## SrPtNi (Imma)
DFT (PBEsol) results
min. optical phonon freq. at Γ (imag. as negative): 89.67 cm-1

## Mg$_{2}$Cd$_{2}$S$_{3}$Te (Cmmm)
DFT (r2SCAN) results
remark: without LO-TO splitting
highest-frequency Γ mode without LO–TO splitting: 258 cm-1